## orthorhombic LiCaBi in Pnma, no. 62, (100) surface, slab thickness = 7.7 Å
r2SCAN+D3(BJ)-ATM results
surface energy per unit area: 0.96 J m-2

## trigonal Mn2Co3Ge in P-3m1, no. 164, aluminum dopant on a germanium site, substituted fraction x = 1/6
GGA-PBEsol results
substitution energy: -0.41 eV

## monoclinic K2CdCl4 in C2/m, no. 12, (100) surface, slab thickness = 5.7 Å
HSE06+BSE results
electron–hole binding energy of the lowest direct excitonic state: 2.064 eV
first bright exciton energy E_X: 3.420 eV

## ZnBi2F8 in C2/m, (010) surface, 7.3 Å film
GGA-PBEsol results
surface energy per unit area: 0.38 J m-2

## trigonal Pd2AuSe3 in P-3m1, no. 164, neutral missing gold atom, 36-atom simulation cell
GGA-PBEsol results
D(E) averaged from about 0.4 eV below to about 0.4 eV above E_F: 0.416 states/eV per atom

## tetragonal LaBiO2Te in I4mm, no. 107, (100) surface, slab thickness = 4.0 Å
BEEF-vdW results
remark: doubtful: it includes the strain energy of another functional's geometry
surface energy per unit area: 0.60 J m-2

## tetragonal Sc4AuGa3 in P4/mmm, no. 123, (110) surface, slab thickness = 9.4 Å
SevenNet-l3i5 (machine-learned potential) results
surface energy per unit area: 0.86 J m-2

## rhombohedral ordered Ta0.5Nb0.5C in R3m, no. 160, neutral missing niobium atom, 28-atom simulation cell
GGA-PBEsol results
D(E) averaged from about 0.4 eV below to about 0.4 eV above E_F: 0.268 states/eV per atom

## anatase TiO2 in I4_1/amd, no. 141, lanthanum dopant on a titanium site, substituted fraction x = 1/10
vdW-DF2 results
remark: doubtful: it relaxed to a cell whose proportions differ from the given one's by over 8%
substitution energy: 2.10 eV

## cubic MgRuRhSi in F-43m, no. 216, germanium dopant on a silicon site, substituted fraction x = 1/8
r²SCAN results
cell parameter a: 5.953 Å
average nearest-neighbor distance at the 8-coordinate dopant site: 2.602 Å
relative change in volume per atom: 0.631 %

## hexagonal ZrAgCu in P-6m2, no. 187, hafnium dopant on a zirconium site, substituted fraction x = 1/12
MACE-MPA-0 (machine-learned potential) results
substitution energy: 0.16 eV

## orthorhombic Ca2SiS4 in Fddd, no. 70
HSE results
theoretical band-gap energy: 3.73 eV

## triclinic SiO2 in P1, no. 1, fluorine dopant on an oxygen site (site 7 of 8), substituted fraction x = 1/16
optB88-vdW results
total spin moment m_s of the cell: 1 μ_B
highest spin magnetic moment among all atomic sites: 0.655 μ_B

## tetragonal Li2MgGeTe4 in I-4, no. 82, neutral missing germanium atom, 32 atoms per supercell, pure elements as reference
MACE-MPA-0 (machine-learned potential) results
defect formation energy: 2.47 eV

## tetragonal La4PtZn3 in P4/mmm, no. 123, neutral missing platinum atom, 32 atoms per supercell, pure elements as reference
rev-vdW-DF2 results
remark: doubtful: it includes the strain energy of another functional's geometry
defect formation energy: 2.28 eV

## monoclinic Ag2ZnSnO4 in Pc, no. 7
r²SCAN results
formation energy per atom: -1.03 eV per atom